Simulation summary

At the DFT-r2SCAN level, the (100) surface of bismuth oxyselenide (Bi2O2Se) (space group I4/mmm, #139) (7.7 Å thin film) shows an ionization energy of 4.99 eV. As measured, Bi2O2Se (I4/mmm) has an ionisation energy of 5.1 eV (n-type, valence band level).
According to DFT-PBE, a neutral N vacancy in LiSr2CoN2 (space group P42/mnm) (24-atom cell, from the pure elements) has an energy of formation of 2.78 eV.
At the DFT (LDA) level, the (10-10) surface of AgCo (space group R-3m, #166) (5.5 Å thin film) shows a work function of 4.68 eV.
At the vdW-DF2 level, the (11-20) surface of A-lanthana (7.8 Å thin film) shows an electron affinity (EA) of 1.24 eV. Measurements on La2O3 (P-3m1) find an electron affinity of 1.9 eV.
According to DFT-PBE, the (001) surface of B27 titanium monosilicide (7.5 Å thin film) has a work function of 4.06 eV.
At the DFT-PBE level, a neutral Cd antisite on the Te site in cadmium telluride (CdTe) (supercell size: 32 atoms, chemical potential limit: Te-rich) (remark: doubtful) shows an energy of formation of 3.88 eV.
According to DFT-PBE, a (10-10) film of TaMoN2 (about 8 Å thick) has an a-axis length of 2.892 Å, a b-axis length of 5.783 Å, a ⟨dNN⟩ of 2.136 Å and a thickness d from the bottommost to the topmost atom of 6.284 Å.
At the DFT (LDA) level, Se4SnTa (space group P2/m, #10) shows a D(E) averaged from about 0.2 eV below to about 0.2 eV above EF of 0.451 states/eV per atom.